Computed values

Calculations on C2NZr3 in P6_322 with MACE-MPA-0 (machine-learned potential) yield an E_f of -1.09 eV per atom. With GGA-PBE, we obtain for F2MgN2Sc2 in F-43m an E_f of -2.22 eV per atom. Calculations on AlGa4Sb5 in R3m with PBE+D3 (remark: doubtful: it includes the strain energy of another functional's geometry) yield an E_f of -0.15 eV per atom. Calculations on PtSe2Te2Ti in Pm with PET-MAD-S 1.6 (machine-learned potential) (remark: doubtful: it includes the strain energy of another functional's geometry) yield an E_f of -0.70 eV per atom. Calculations on CdCl4Mg in P2/c with PBE+D3(BJ) yield an E_f of -1.61 eV per atom. Calculations on CrF6KRb in F-43m with GGA-PBEsol yield an E_f of -2.74 eV per atom. Calculations on Ge2S5SbSc in P3m1 with rev-vdW-DF2 yield an E_f of -0.81 eV per atom. With DFT-LDA, we obtain for a two-dimensional structure of antimony trisulfide (Sb2S3) an E_f of -0.30 eV per atom. With GGA-PBEsol, we obtain for Ba2Sr3CdO6 in Pmm2 an E_f of -2.44 eV per atom. With PBE+D3(BJ), we obtain for a two-dimensional structure of MoS3SeW in Pm (1-layer slab) an E_f of -0.79 eV per atom. With DFT-LDA, we obtain for lanthanum yttrium oxide (LaYO3) in P3m1 (remark: doubtful: it includes the strain energy of another functional's geometry) an E_f of -3.79 eV per atom. With SevenNet-0 (machine-learned potential), we obtain for Ca5GeO2SnSr in Amm2 an E_f of -1.61 eV per atom.